{"compound": "(111) face of silicon with one hydrogen atom chemisorbed on each outermost atom", "system": "band of the N-C stretch of CH2 bonded to C and N (mixed with the N-C stretch of CH3 bonded to N; skeletal bend at Hf bonded to three N and Si; 3 modes per cell) at the reacting site after the step Si-H* + Hf(NEtMe)4 → Si-Hf(NEtMe)3* + HNEtMe, 1.2 nm² supercell", "method": "rev-vdW-DF2", "remark": "the product may have lower forms", "bond length averaged over the stretching bonds [Å]": 1.460}
{"compound": "hydroxylated (101) face of α-cristobalite SiO2 with 4.9 OH nm⁻² present as single silanols", "system": "band of the symmetric C-H stretch of CH2 bonded to C and Si (one mode per cell) at the reacting site after the step O-H* + Si(nPr)(OMe)3 → O-Si(nPr)(OMe)2* + MeOH, 1.6 nm² supercell", "method": "rev-vdW-DF2", "remark": "the product may have lower forms", "bond length averaged over the stretching bonds [Å]": 1.107}